DFT results

- clean Mo(110) surface, surface Mo atom (bonded to H and 10 Mo, and to Si of the adsorbate; level with the adsorbate-free surface's top heavy atom; one of 3 alike) beside the adsorbed product of the step SiH4 → SiH3* + H*, adsorbate coverage of 0.89 per nm²: r2SCAN on r2SCAN+rVV10 geometries (remark: the product may have lower forms) ground-state Bader charge of Mo 0.12 e, Bader atomic charge q(Mo) in the core-hole final state, hole charge counted -0.36 e, spread of the Mo 3d5/2 initial-state shifts across like atoms (highest minus lowest) 0.09 eV